GGA-PBE run on L21 Ni2CuSn (remark: doubtful: it includes the strain energy of another functional's geometry) finished: ΔH_f = -0.1 eV atom⁻¹
GGA-PBEsol run on tetragonal PbTiO3 (space group P4mm) (remark: doubtful: it includes the strain energy of another functional's geometry) finished: ΔH_f = -2.4 eV atom⁻¹; vs observed: formation enthalpy -286.5 kcal/mol (distorted CaTiO3 type, 298 K)
PBE+D3 run on ordered InP0.8As0.2 (space group No. 82) finished: ΔH_f = -0.2 eV atom⁻¹
DFT-LDA run on antiperovskite Sc3AlC finished: ΔH_f = -0.6 eV atom⁻¹
DFT-LDA run on BaSrZr2O6 (space group No. 25) finished: ΔH_f = -3.7 eV atom⁻¹
PBE+U run on Sr4Gd2Pt6O13 (space group No. 69) finished: ΔH_f = -1.9 eV atom⁻¹
PET-MAD-S 1.6 (machine-learned potential) run on Sn5C3Ge2 (space group P3m1) finished: ΔH_f = 0.7 eV atom⁻¹
r²SCAN run on BaSrZrTiO6 (space group No. 129) finished: ΔH_f = -3.5 eV atom⁻¹